First-principles data

| Formula | Symmetry | Functional | Calculated electronic band gap [eV] |
|---|---|---|---|
| CaFe2O4-type CaCo$_2$O$_4$ | - | DFT (LDA) | 0.31 |
| Li$_3$Al$_2$As$_2$ | C2/m, monoclinic | LAK | 0.00 |